DFT results

[HSE06] AgSn (I4/m) (remark: doubtful: it includes the strain energy of another functional's geometry): formation enthalpy = 0.09 eV atom⁻¹